Simulation summary

ZrAs2O6F2 (P-3m1), on the lattice of ZrP2O6F2; HSE06+D3; lowest optical-branch frequency at the BZ center (negative for an imaginary mode): -114.0 cm-1
Sc2AlIn (Fm-3m); AM05; lowest optical-branch frequency at the BZ center (negative for an imaginary mode): 174.7 cm-1